Simulation summary

At the DFT (PBE) level, triclinic TiWMo₂Al₁₂ (P1̄) (remark: doubtful: the cell and its end members may not have kept one structure) shows an energy of mixing from TiMoAl6 and WMoAl6 in the C2/m structure of -14.82 meV/atom.